crystal; case; theory; remark; result
Si₃H₈* dissociation into SiH₃SiHSiH₃* and H* on Si-terminated NiSi₂(111) with 8.7 preadsorbed Cl atoms per nm²; A = 1.15 nm²; RPBE//rev-vdW-DF2; the surface itself rearranges; "reverse activation barrier from the separately adsorbed products 0.92 eV; energy of the activated complex relative to the reactant in the gas phase 2.91 eV; transition-state energy relative to that on the clean surface, both referenced to the gas phase 2.01 eV"
the reaction SiH2I2* → SiHI2* + H* on Ni/Si-terminated NiSi(111) precovered with 7.8 Ni per nm²; 1.16 nm² cell; optB88-vdW//rev-vdW-DF2; "the same calculation in rev-vdW-DF2 missed its lab check on clean surfaces' barriers; an adsorbate has partly split; an adsorbed state may be short-lived; the path may rise further; only an estimate, as no saddle converged; further bonds break past the saddle; the top lies below the separated reactants or products"; reverse activation barrier from the separately adsorbed products -0.23 eV
Si₂H₆* dissociation to SiH₃SiH₂* + H* on the (101̄2) face of Si-terminated NbSi₂ carrying 7.8 CH₃ per nm²; A = 1.53 nm²; rev-vdW-DF2; "this method missed its lab check on clean surfaces' barriers; the surface itself rearranges; the layer rearranges into a higher form than its reference, and a lower one may exist; may include a further rebuilding of the surface; only an estimate, as no saddle converged"; reverse activation barrier from the separately adsorbed products 0.95 eV
CH₃CH₂OH* → CH₃CH₂O* + H* on Mo(110) already carrying 8.9 × 10¹⁴ Cl adatoms/cm²; A = 1.12 nm²; rev-vdW-DF2; "this method missed its lab check on clean surfaces' barriers; the layer rearranges into a higher form than its reference, and a lower one may exist"; reverse activation barrier from the separately adsorbed products 1.35 eV
SiH₄(a) → SiH₃(a) + H(a) on Si-terminated t-MoSi₂(112) predosed to a coverage of 9.7 F atoms/nm²; A = 1.24 nm²; RPBE//rev-vdW-DF2; "the surface itself rearranges; the barrier may be too high, as the path starts above the reactants' lowest state; the layer rearranges into a higher form than its reference, and a lower one may exist; may include a further rebuilding of the surface"; reverse activation barrier from the separately adsorbed products 1.20 eV
the reaction CH3OH* → CH3* + OH* on Ir(111) precovered with 7.8 Cl per nm²; 1.03 nm² cell; RPBE//rev-vdW-DF2; "the layer rearranges into a higher form than its reference, and a lower one may exist; the search may have missed a lower arrangement of the layer; a lower path, on which other bonds change too, may exist"; reverse activation barrier from the separately adsorbed products 2.03 eV
reaction Si3H8* → SiH3SiH2SiH2* + H* on Si-terminated IrSi(011) (axes b < a < c) precovered with 2.5 CH2CHCH2 per nm²; A = 1.57 nm²; rev-vdW-DF2; "this method missed its lab check on clean surfaces' barriers; the layer rearranges into a higher form than its reference, and a lower one may exist; an adsorbate has partly split; an adsorbed state may be short-lived; the saddle has no imaginary mode on a rigid slab; the saddle is mainly another motion than the bond's breaking"; reverse activation barrier from the separately adsorbed products 2.05 eV
AlH(CH₃)₂* dissociation into Al(CH₃)₂* and H* on Al-terminated Al₃Ti(110) with 10.0 preadsorbed Cl atoms per nm²; A = 1.4 nm²; r²SCAN+rVV10//rev-vdW-DF2; "the same calculation in rev-vdW-DF2 missed its lab check on clean surfaces' barriers; the surface itself rearranges; the layer rearranges into a lower form than its reference; an adsorbed state may be short-lived; the layer has a lower arrangement that the search missed; the barrier may be far too high, as the path may not begin at the reactant's lowest pose; the saddle has no imaginary mode on a rigid slab; may include a further rebuilding of the surface"; reverse activation barrier from the separately adsorbed products 1.18 eV
the reaction H2* + Cl* → HCl* + H* on Co/Si-terminated CoSi(100) precovered with 8.5 Cl per nm²; 1.17 nm² cell; rev-vdW-DF2; "this method missed its lab check on clean surfaces' barriers; the surface itself rearranges; the barrier may be too high, as the path starts above the reactants' lowest state"; reverse activation barrier from the separately adsorbed products 1.24 eV
the reaction SiF4* → SiF3* + F* on Ru/Si-terminated CsCl-type RuSi(110) precovered with 14.4 Si per nm²; 0.97 nm² cell; rev-vdW-DF2; "this method missed its lab check on clean surfaces' barriers; the surface itself rearranges"; reverse activation barrier from the separately adsorbed products 1.18 eV
loss of one I atom from adsorbed CH₃CH₂I to the Rh(111) surface, leaving C₂H₅* and I*, at an iodine precoverage of 5.0 atoms per nm²; A = 1.01 nm²; RPBE//rev-vdW-DF2; -; "reverse activation barrier from the separately adsorbed products 0.90 eV; transition-state energy relative to that on the clean surface, both referenced to the gas phase 1.38 eV"
BH₃* + F* → BH₂* + HF* on Ru(0001) (11.8 F/nm² precoverage); A = 1.02 nm²; r²SCAN+rVV10//rev-vdW-DF2; "the same calculation in rev-vdW-DF2 missed its lab check on clean surfaces' barriers; an adsorbed state may be short-lived; only an estimate, as no saddle converged"; reverse activation barrier from the separately adsorbed products 2.00 eV
SiHCl₃* → SiHCl₂* + Cl* on Si-terminated CoSi₂(111) with 3.4 EtCp nm⁻² preadsorbed; A = 1.49 nm²; rev-vdW-DF2; "this method missed its lab check on clean surfaces' barriers; the layer rearranges into a lower form than its reference; the layer has a lower arrangement that the search missed; the barrier may be too high, as the path starts above the reactants' lowest state; the barrier may be too low, as DFT didn't follow the whole path"; reverse activation barrier from the separately adsorbed products 1.97 eV
SiH₂I₂* → SiHI₂* + H* on tetragonal WSi₂(112), Si-terminated, 6.4 CH nm⁻² precoverage; A = 1.24 nm²; RPBE//rev-vdW-DF2; "the surface itself rearranges; the layer rearranges into a higher form than its reference, and a lower one may exist; the saddle is mainly another motion than the bond's breaking"; "reverse activation barrier from the separately adsorbed products 1.55 eV; transition-state energy relative to that on the clean surface, both referenced to the gas phase 0.60 eV"
CuI* → Cu* + I*, θ-CuAl₂(001), Al-terminated, 21.9 Cu·nm⁻² pre-adsorbed; A = 1.46 nm²; optB88-vdW//rev-vdW-DF2; "the same calculation in rev-vdW-DF2 missed its lab check on clean surfaces' barriers; the surface itself rearranges; the layer rearranges into a lower form than its reference; the layer has a lower arrangement that the search missed; the barrier may be far too high, as the path may not begin at the reactant's lowest pose; counts from the reactant's rearranged layer; the top may be too high, as its layer is in a higher form than the reactant's; the layer is metastable; the products may have a lower form, or attract; the top lies below the separated reactants or products"; reverse activation barrier from the separately adsorbed products -0.33 eV
reaction Al(CH₃)₃* → Al(CH₃)₂* + CH₃* on Al/Ni-terminated NiAl(110) precovered with 1.2 iPr-amd per nm²; 1.64 nm² cell, iPr-amd: N,N'-diisopropylacetamidinate; optB88-vdW//rev-vdW-DF2; "the same calculation in rev-vdW-DF2 missed its lab check on clean surfaces' barriers; the saddle has no imaginary mode on a rigid slab"; reverse activation barrier from the separately adsorbed products 0.60 eV
reaction Al(CH3)3* → Al(CH3)2* + CH3* on Al-terminated RuAl(100) precovered with 2.5 (EtCp) per nm²; A = 1.61 nm²; RPBE//rev-vdW-DF2; "the layer rearranges into a higher form than its reference, and a lower one may exist; an adsorbed state may be short-lived; the barrier may be far too high, as the path may not begin at the reactant's lowest pose; the saddle has no imaginary mode on a rigid slab; the search may have missed a lower arrangement of the layer"; reverse activation barrier from the separately adsorbed products 0.09 eV
SiHCl₃* dissociation into SiCl₃* and H* on Si-terminated Mo₃Si(110) with 14.8 preadsorbed F atoms per nm²; A = 1.35 nm²; rev-vdW-DF2; "this method missed its lab check on clean surfaces' barriers; the surface itself rearranges; the layer rearranges into a higher form than its reference, and a lower one may exist; the layer rearranges into a lower form than its reference; the layer has a lower arrangement that the search missed; counts from the reactant's rearranged layer; the top may be too high, as its layer is in a higher form than the reactant's; may include a further rebuilding of the surface; the barrier may be too low, as DFT didn't follow the whole path"; reverse activation barrier from the separately adsorbed products 1.44 eV
reaction H2* → 2 H* on Al-terminated Al3Ta(110) precovered with 21.5 H per nm²; A = 1.4 nm²; r²SCAN+rVV10//rev-vdW-DF2; "the same calculation in rev-vdW-DF2 missed its lab check on clean surfaces' barriers; the layer rearranges into a higher form than its reference, and a lower one may exist; the barrier may be too high, as the path starts above the reactants' lowest state; the layer is metastable; the products may have a lower form, or attract"; reverse activation barrier from the separately adsorbed products 0.74 eV